Calculated properties

| Formula | Symmetry | Functional | Interlayer sliding barrier [meV/Å^2] |
|---|---|---|---|
| ordered Sn₀.₅Ge₀.₅Te₀.₅Se₀.₅ | Pmc2₁ | optB86b-vdW | 4.02 |